Crystal  Space group  System  Theory  Remark  Aluminum-27 nuclear quadrupole coupling eQV_zz/h [MHz]  Atomic spin population (Voronoi partitioning) [electrons]
α-Al2O3  R-3c  Sb on Al's site, charge +1, spin 1/2, about C3 symmetry, nucleus: Al with 6 O at 1.83 to 2.03 Å, 2.86 Å from the atom with the most spin  PBEsol on HSE06 geometries  this charge is never the stable one  4.54  -0.001